DFT results

At the HSE06 hybrid DFT level, the lanthanum zinc silicide LaZn₃Si in I4mm, tetragonal shows a density of states within about 0.2 eV of the Fermi level of 0.221 states/eV per atom.
At the HSE06 hybrid DFT level, the barium vanadium sulfide Ba₂VS₄ in I4/mmm, tetragonal (remark: doubtful: the run may have ended in a false, metastable or unconverged electronic or spin state) shows a density of states within about 0.2 eV of the Fermi level of 0.184 states/eV per atom, a spin polarisation near the Fermi level of 99.45 % and a largest spin moment on one atom of 1.410 μB.
At the r²SCAN+rVV10 level, intermetallic Rh₂Zn(001) surface in I4/mmm, tetragonal (d_slab = 21.9 Å) shows a density of states within about 0.2 eV of the Fermi level of 1.414 states/eV per atom.
According to r²SCAN+SOC, intermetallic TaMo₅(112̄0) surface in P3̄m1, trigonal (d_slab = 4.5 Å) has a density of states within about 0.2 eV of the Fermi level of 1.130 states/eV per atom.
According to HSE06 hybrid DFT, intermetallic TiPd₅Cu₂(100) surface in I4/mmm, tetragonal (d_slab = 7.9 Å) has a density of states within about 0.2 eV of the Fermi level of 0.203 states/eV per atom.
At the DFT (PBEsol) level, the (010) surface of Pd3Te2 in Ibam (10.9 Å film) shows a density of states within about 0.2 eV of the Fermi level of 0.624 states/eV per atom.
At the DFT (PBEsol) level, intermetallic RhPt₄(101̄1) surface in R3̄m, rhombohedral (d_slab = 9.5 Å) shows a density of states within about 0.2 eV of the Fermi level of 1.822 states/eV per atom.
At the HISS level, a (112̄0) slab of tantalum tungsten molybdenum phosphide TaW₂MoP₄ in P6̄m2, hexagonal (d_slab = 8.1 Å) shows a density of states within about 0.2 eV of the Fermi level of 0.313 states/eV per atom.